Calculated properties

Q: What does PBEsol give for CuSbS (Pnma, #62) (in the unit cell of CuSbSe)?
A: The calculated band gap is 0.00 eV.

Q: What does r²SCAN give for CdZn3Si2O8 (R-3m)?
A: The calculated band gap is 2.77 eV.